Calculated properties

the reaction Ru(Me-amd)2(CO)2* → Ru(Me-amd)2(CO)* + CO* on Al-terminated RuAl(100) precovered with 1.9 CH3CH(CH2)CH3 per nm² (1.61 nm² cell, Me-amd: N,N'-dimethylacetamidinate) was studied in rev-vdW-DF2 (remark: the saddle has no imaginary mode on a rigid slab; DFT didn't follow the whole path), where its Ru-C separation at the saddle point for the dissociating bond equals 2.90 angstrom, its net Bader charge of the adsorbate at the transition state equals -3.25 e and its change in forward activation energy on including zero-point energy equals 0.01 eV.
the reaction Ru(Me-amd)2(CO)2* → Ru(Me-amd)2(CO)* + CO* on Ru(10-15) precovered with 5.9 CO per nm² (1.69 nm² cell, Me-amd: N,N'-dimethylacetamidinate) was studied in rev-vdW-DF2 (remark: the saddle has no imaginary mode on a rigid slab), where its Ru-C separation at the saddle point for the dissociating bond equals 2.83 angstrom, its net Bader charge of the adsorbate at the transition state equals -0.69 e and its change in forward activation energy on including zero-point energy equals -0.03 eV.